First-principles data

- CsScGeS4 (space group I222): r2SCAN+rVV10 calculated bandgap energy 2.8 eV
- tetragonal Ni2Pd3Au (space group P4mm): r2SCAN formation enthalpy 0.0 eV atom⁻¹
- TiV5Ga2 (space group P-4m2): r2SCAN bulk modulus 131 GPa
- orthorhombic Sr3VO5 (space group Pnma): r2SCAN+U average volume per atom 15 Å3/atom
- orthorhombic Mn3FeGe3 (space group Cmc2_1): r2SCAN magnetic moment per atom 1.6 μB per atom
- monoclinic Eu2Y2Se5 (space group C2/m): r2SCAN formation enthalpy -2.3 eV atom⁻¹
- trigonal Te2SeO9 (space group P-3c1): r2SCAN+rVV10 formation enthalpy -0.8 eV atom⁻¹
- tetragonal CaPb2Cd5O8 (space group I4/mmm), (110)-oriented surface: r2SCAN surface formation energy 0.3 J/m2
- monoclinic molybdenum pentoxide (space group C2/m): r2SCAN+U average volume per atom 18 Å3/atom
- orthorhombic MgBeTe2 (space group Pna2_1): r2SCAN+rVV10 formation enthalpy -0.7 eV atom⁻¹
- Fe4CoRh3 (space group Im-3m), (110) surface: r2SCAN surface formation energy 2.2 J/m2
- L21 Co2TiSn: PBEsol D_calc 8.72 g cm⁻³, energy relative to the most stable decomposition products -15 meV per atom, density of states at the Fermi level 0.29 per eV per atom; vs experiment: density 8.49 g/cm³ (AlCu2Mn type, X-ray density)
- rhombohedral MnPtGa4 (space group R-3m): r2SCAN formation enthalpy -0.3 eV atom⁻¹
- monoclinic Ir2MoO7 (space group P2_1/c): r2SCAN+rVV10 formation enthalpy -1.4 eV atom⁻¹
- cubic Ti12Mn12C5 (space group F-43m): r2SCAN average volume per atom 13 Å3/atom
- orthorhombic Cu2Hg2SnSe5 (space group P2_12_12): r2SCAN+rVV10 D_calc 6.89 g cm⁻³, energy relative to the most stable decomposition products 13 meV per atom, cohesive energy (E_coh) 2.97 eV atom⁻¹, density of states at the Fermi level 0.01 per eV per atom
- Bi2ZnTiO6 (space group P3): G0W0 from r2SCAN (with r2SCAN's spin-orbit coupling added) calculated direct bandgap Eg,dir (G0W0 with SOC) 4.47 eV, calculated offset of the smallest direct gap above the band gap in G0W0 with SOC 0.10 eV
- Mo2SiO5 (space group R-3): r2SCAN D_calc 5.26 g cm⁻³, energy relative to the most stable decomposition products 38 meV per atom, cohesive energy (E_coh) 6.05 eV atom⁻¹, density of states at the Fermi level 0.04 per eV per atom
- rhombohedral yttrium oxide (space group R3): r2SCAN magnetic moment per atom 0.0 μB per atom
- tetragonal PtInSi (space group P4/nmm): r2SCAN average volume per atom 19 Å3/atom
- AcAgPo2 (space group R-3m): HSE06 calculated bandgap energy 1.2 eV
- hexagonal LuScFe8B2 (space group P6/mmm): r2SCAN magnetic moment per atom 1.4 μB per atom
- SiS2-type beryllium chloride: diffusion Monte Carlo on cohesion (with LDA's fixed nodes) cohesive energy E_coh from diffusion quantum Monte Carlo 3.71 eV atom⁻¹; vs experiment: BeCl2 (phase not stated): cohesive energy 3.66 eV per atom (heats of formation)
- CoNbTe2 (space group P21/c): r2SCAN+rVV10 highest magnetic moment on any atom 1.24 μB, magnetization 0.00 T, unsigned degree of spin polarisation at EF 0.00 %, energy of the lowest non-ferromagnetic order relative to the ferromagnetic state -4 meV per magnetic atom
- monoclinic Mg3Al3N5 (space group P2_1/c): HSE06 calculated bandgap energy 3.4 eV
- monoclinic NaZn2Po2 (space group C2/m), spin-restricted: r2SCAN formation enthalpy -0.4 eV atom⁻¹
- trigonal Al7C (space group P3): r2SCAN energy relative to the most stable decomposition products 57 meV per atom
- orthorhombic In2Ta2O5 (space group Amm2): r2SCAN average volume per atom 17 Å3/atom
- monoclinic Zr4V3CrAs4 (space group P2_1/m), (10-1)-oriented surface: r2SCAN surface formation energy 1.9 J/m2
- Lu2SnO4 (space group P212121): r2SCAN+rVV10 D_calc 8.82 g cm⁻³, energy relative to the most stable decomposition products 144 meV per atom, cohesive energy (E_coh) 6.52 eV atom⁻¹
- Co2Be (space group I4/mmm), (103) surface: r2SCAN surface formation energy 2.6 J/m2
- monoclinic SrCuAsF7 (space group P2_1/c): r2SCAN average volume per atom 16 Å3/atom